Calculated properties

amorphous In-Ga oxide (In:Ga = 2:1), O atom (bonded to 4 In; 3.78 Å from the defect) at interstitial H (charge -1; as a hydroxyl; nearest metals In at 2.5 Å, Ga at 2.7 Å, In at 2.8 Å, In at 2.8 Å and Ga at 2.9 Å) | LAK on r2SCAN geometries (remark: such values missed their lab check; a learned potential made the glass; it may ionize in a larger cell; metals trap two of the electrons, and in HSE06 such forms are almost never as stable as charge +1; includes a lasting rearrangement of the glass) | electric quadrupole coupling constant C_Q of the O-17 nucleus -2.29 MHz
amorphous In-Ga-Zn oxide (In:Ga:Zn = 2:1:2), O atom (bonded to 4 In; 3.94 Å from the defect) at interstitial H (charge -1; as a hydroxyl; nearest metals In at 2.6 Å, In at 2.6 Å, Zn at 2.8 Å, In at 2.9 Å and Zn at 3.1 Å) | r²SCAN (remark: such values missed their lab check; a learned potential made the glass; it may ionize in a larger cell; metals trap two of the electrons, and in HSE06 such forms are almost never as stable as charge +1) | electric quadrupole coupling constant C_Q of the O-17 nucleus -2.45 MHz | η (EFG) 0.14
a-InZnO (In:Zn = 1:5), O atom (bonded to 4 Zn; 3.68 Å from the defect) at an O vacancy (charge +2; the missing O was bonded to 3 In and 1 Zn; nearest metals In at 2.3 Å, In at 2.4 Å, In at 2.7 Å, Zn at 2.8 Å and Zn at 3.2 Å) | HSE06 on r2SCAN geometries (remark: such values missed their lab check; a learned potential made the glass) | electric quadrupole coupling constant C_Q of the O-17 nucleus -2.04 MHz
a-InGaO (In:Ga = 1:2), O atom (bonded to 1 In and 2 Ga; 3.60 Å from the defect) at interstitial H (charge -1; as H on metal; nearest metals Ga at 1.7 Å, In at 1.9 Å, Ga at 3.0 Å, Ga at 3.3 Å and In at 3.3 Å) | HSE06 on r2SCAN geometries (remark: such values missed their lab check; a learned potential made the glass; usually not the lowest form at this charge) | electric quadrupole coupling constant C_Q of the O-17 nucleus 4.63 MHz
amorphous In2O3, O atom (bonded to 4 In; 3.63 Å from the defect) at an O vacancy holding one H (charge -1; as H on metal; the missing O was bonded to 4 In; nearest metals In at 1.9 Å, In at 2.2 Å, In at 2.4 Å, In at 2.4 Å and In at 3.4 Å) | r²SCAN (remark: such values missed their lab check; a learned potential made the glass; it may ionize in a larger cell; metals trap two of the electrons, and in HSE06 such forms are almost never as stable as charge +1; includes a lasting rearrangement of the glass; the sign means little, as η is near 1) | electric quadrupole coupling constant C_Q of the O-17 nucleus 3.21 MHz | η (EFG) 0.98
In-Ga-Zn oxide (amorphous, 4:1:1 metal atomic ratio), O atom (bonded to 4 In; 3.30 Å from the defect) at an O vacancy holding one H (charge -1; as H on metal; the missing O was bonded to 4 In; nearest metals In at 1.9 Å, In at 1.9 Å, In at 2.2 Å, In at 2.7 Å and In at 3.9 Å) | r²SCAN (remark: such values missed their lab check; a learned potential made the glass; it may ionize in a larger cell; metals trap two of the electrons, and in HSE06 such forms are almost never as stable as charge +1) | electric quadrupole coupling constant C_Q of the O-17 nucleus 2.14 MHz | η (EFG) 0.40
In-Ga-Zn oxide (amorphous, 1:3:6 metal atomic ratio), O atom (bonded to 1 In and 2 Zn at 1.90 to 2.11 Å), quenched sample no. 8, free of defects | LAK on r2SCAN geometries (remark: such values missed their lab check; a learned potential made the glass) | electric quadrupole coupling constant C_Q of the O-17 nucleus 4.80 MHz
a-InZnO (In:Zn = 2:1), O atom (bonded to 1 In and 2 Zn; 1.79 Å from the defect) at interstitial H (charge -1; as a hydroxyl; nearest metals Zn at 2.5 Å, In at 2.6 Å, In at 2.6 Å, Zn at 2.7 Å and In at 2.9 Å) | HSE06 on r2SCAN geometries (remark: such values missed their lab check; a learned potential made the glass; it may ionize in a larger cell; metals trap two of the electrons, and in HSE06 such forms are almost never as stable as charge +1; includes a lasting rearrangement of the glass) | electric quadrupole coupling constant C_Q of the O-17 nucleus 4.99 MHz
amorphous In-Zn oxide (In:Zn = 5:1), O atom (bonded to 3 In; to 4 In without the defect; 2.83 Å from the defect) at an O vacancy with one H 2.8 Å away (charge -1; as H on metal; the missing O was bonded to 2 In and 1 Zn; the metals nearest to the vacant site are In at 1.8 Å, Zn at 1.9 Å, In at 2.5 Å, Zn at 2.7 Å and In at 3.6 Å) | r²SCAN (remark: such values missed their lab check; a learned potential made the glass; it may ionize in a larger cell; metals trap two of the electrons, and in HSE06 such forms are almost never as stable as charge +1) | electric quadrupole coupling constant C_Q of the O-17 nucleus 3.45 MHz | η (EFG) 0.60
amorphous In-Zn oxide (In:Zn = 1:2), O atom (bonded to 2 In and 2 Zn; 2.86 Å from the defect) at an O vacancy holding one H (charge +1; as H on metal; the missing O was bonded to 2 In and 2 Zn; nearest metals Zn at 1.9 Å, In at 2.0 Å, Zn at 2.3 Å, In at 2.4 Å and Zn at 3.3 Å) | LAK on r2SCAN geometries (remark: such values missed their lab check; a learned potential made the glass; the sign means little, as η is near 1) | electric quadrupole coupling constant C_Q of the O-17 nucleus 2.08 MHz
In-Ga-Zn oxide (amorphous, 1:4:1 metal atomic ratio), O atom (bonded to 1 In, 2 Ga and 1 Zn; 2.43 Å from the defect) at an O vacancy holding two H (charge 0; as two H on metals; the missing O was bonded to 1 In, 1 Ga and 1 Zn; nearest metals Ga at 1.7 Å, Zn at 2.1 Å, In at 2.3 Å, Ga at 3.3 Å and Ga at 3.7 Å) | r²SCAN (remark: such values missed their lab check; a learned potential made the glass) | electric quadrupole coupling constant C_Q of the O-17 nucleus 3.70 MHz | η (EFG) 0.65
In-Ga-Zn oxide (amorphous, 3:1:1 metal atomic ratio), O atom (bonded to 3 In; to 4 In without the defect; 3.64 Å from the defect) at an O vacancy holding two H (charge 0; as two H on metals; the missing O was bonded to 2 In and 1 Ga; nearest metals In at 1.8 Å, Ga at 2.0 Å, In at 2.9 Å, Zn at 3.1 Å and In at 3.3 Å) | LAK on r2SCAN geometries (remark: such values missed their lab check; a learned potential made the glass; includes a lasting rearrangement of the glass) | electric quadrupole coupling constant C_Q of the O-17 nucleus 3.25 MHz